compound  symmetry  method  result
cubic CaLaMgSn  F-43m  r2SCAN  C_abs/V of a small sphere in water (400–700 nm) 15 μm²/μm³; C_abs/V of a small sphere in water (700–1350 nm) 5.8 μm²/μm³
orthorhombic BaCaPtSi3  Fmmm  r2SCAN  R(450 nm) 38 %; R(550 nm) 37 %; R(633 nm) 40 %; R(650 nm) 40 %
Ba4SnSb4  P42/nmc  r2SCAN+rVV10  ab-plane hole mass 0.47 m₀; hole effective mass along the c axis 2.1 m₀
trigonal CsNiRuBr6  P312  r2SCAN+U+rVV10  me* 21.00 m₀
monoclinic RbCrI3  C2/c  r2SCAN+U+rVV10  total magnetic moment per atom 0.0 Bohr magnetons per atom
Cu2CdGeTe2S2  Fmm2  r2SCAN  principal component of the electric field gradient at the sulfur site 11.8 ×10²¹ V/m²; quadrupole asymmetry parameter for sulfur 0.20; abs(CQ) for S 19.8 MHz; S NQR frequency ν_NQR (highest line) 9.95 MHz
rhombohedral Tl3MoF6  R-3m  r2SCAN+U  DOS effective mass md* of the conduction band 0.32 m₀; effective conduction band density of states (300 K) 4.6e+18 per cm³; splitting between the lowest CB and the next like-spin CB 0.83 eV; separation between Ec↑ and Ec↓ 0.03 eV; hole effective mass mp* 14 m₀; density-of-states mass md* for holes 10 m₀
TlPb2YBr8  P2/m  r2SCAN+rVV10  effective hole mass parallel to b 0.49 m₀; hole effective mass along the c axis 1.6 m₀; m*h,a 3.6 m₀
SnMoO4  I41md  r2SCAN  reflection dip wavelength λ_dip 740 nm; reflectance at the dip 6 %
tetragonal RuPdGa2  P4/mmm  r2SCAN  elastic constant C11 300 GPa; elastic constant C12 129 GPa; elastic constant C13 155 GPa; elastic constant C33 276 GPa; elastic constant C44 80.1 GPa; elastic constant C66 63.3 GPa
monoclinic C10H18O6  P21/c  r2SCAN+rVV10 shifted to the HSE06 gap  direct absorption onset at α = 1 μm⁻¹ 7.59 eV; computed onset energy in excess of the band gap Eg 0.16 eV; direct absorption onset at α = 10 μm⁻¹ 8.24 eV; direct absorption coefficient at 589 nm 0.00 per μm; photovoltaic efficiency limit of a 0.5 μm film from direct optical transitions 0.0 %
cubic Hf4Rh7Si6  Im-3m  r2SCAN  incompressibility 208 GPa
Mg2CrO4  C2/c  r2SCAN+U  incompressibility 164 GPa
monoclinic K2Ni(CO3)2·4H2O  P21/c  r2SCAN+U+rVV10  dE_g/dP 75.5 meV/GPa; computed dE_g/d ln V -2.03 eV; logarithmic derivative of the magnetic moment with respect to volume -0.02; bulk modulus 26.9 GPa
cubic Fr2LiYbI6  Fm-3m  r2SCAN+rVV10  modulus of the Yb atomic spin moment with SO coupling 0.55 μ_B; net spin magnetic moment including spin–orbit interaction 0.72 μB per formula unit
monoclinic Ti3CrB4  Pm  r2SCAN  ⟨q_Bader⟩(Ti) 1.39 e; ⟨q_Bader⟩(Cr) 0.62 e; ⟨q_Bader⟩(B) -1.20 e